With r2SCAN, we obtain for Hf segregated at the Σ3 (112)[11̄0] symmetric tilt grain boundary in fcc Cu (most stable site, one solute atom per 0.63 nm²) a shortest Hf-Cu distance from the solute of 2.57 Å, a Bader charge of the Hf solute of 1.66 e and a Voronoi volume of the Hf solute of 14.2 Å³.